First-principles data

Crystal  Case  Theory  Remark  Result
amorphous Ta2O5 with 4.7 OH per nm²  reaction AcOH → OAc* + H* (by O-H scission; AcOH = acetic acid), 1.27 nm² cell  r²SCAN+rVV10  one patch of a glass that a learned potential made; the slab has a lower form  Bader charge on the reacting Ta atom in the transition state 3.05 e; Bader charge on the reacting H atom in the transition state 0.65 e
hydroxylated hexagonal La2O3(0001) at a coverage of 10.0 OH per nm²  reaction O-H* + Ta(NtBu)(NEt2)3 → O-Ta(NtBu)(NEt2)2* + HNEt2 (first ligand exchange), 1.20 nm² cell  r²SCAN+rVV10  crowded by its periodic images  Bader charge on the reacting Ta atom in the transition state 2.62 e; Bader charge on the reacting N atom in the transition state -1.18 e
a-SiO2 (4.1 OH/nm²)  reaction O-H* + TaCl5 → O-TaCl4* + HCl, 1.45 nm² cell  r²SCAN+rVV10  one patch of a glass that a learned potential made; the saddle may be that of another motion; the slab has a lower form  Bader charge on the reacting Ta atom in the transition state 2.67 e; Bader charge on the reacting Cl atom in the transition state -0.33 e